With optB88-vdW//rev-vdW-DF2, we obtain for the dissociation of adsorbed CH3CH(CH3)OH into adsorbed CH3C(CH3)OH and H on Rh(111) at an EtCp precoverage of 1.9 nm⁻² (1.57 nm² cell) (remark: the same calculation in rev-vdW-DF2 missed its lab check on clean surfaces' barriers) an activation energy from the adsorbed reactant of 0.89 eV. With r2SCAN+rVV10//rev-vdW-DF2, we obtain for (CH3)3CNH2* → CH3C(CH2)(CH3)NH2* + H* on Ir(111) with 2.5 Me-amd per nm² (1.61 nm² cell, Me-amd: N,N'-dimethylacetamidinate) (remark: the same calculation in rev-vdW-DF2 missed its lab check on clean surfaces' barriers) an activation energy from the adsorbed reactant of 0.72 eV.